First-principles data

When DyAs (dysprosium monoarsenide) (Fm-3m) is calculated with r²SCAN, the highest mode slope is 4.2 cm-1/GPa, the highest mode Gruneisen parameter is 2.20, the least Gruneisen parameter of modes from 50 cm-1 is 2.2 and the bulk modulus is 84 GPa.
We ran r²SCAN on YC<sub>2</sub> (yttrium dicarbide) (C2/m) and found that its highest mode slope is 1.6 cm-1/GPa, its highest mode Gruneisen parameter is 0.11, its least Gruneisen parameter of modes from 50 cm-1 is 0.0 and its bulk modulus is 119 GPa.
We ran r²SCAN+rVV10 on MnAsSe<sub>4</sub> (C2/m) and found that its highest mode slope is 2.7 cm-1/GPa, its highest mode Gruneisen parameter is 0.28, its least Gruneisen parameter of modes from 50 cm-1 is -0.2 and its bulk modulus is 30 GPa.
We ran r²SCAN+U on Y<sub>2</sub>Mo<sub>2</sub>O<sub>7</sub> (I4<sub>1</sub>/a) and found that its highest mode slope is 4.3 cm-1/GPa, its highest mode Gruneisen parameter is 1.12, its least Gruneisen parameter of modes from 50 cm-1 is 0.51 and its bulk modulus is 195 GPa.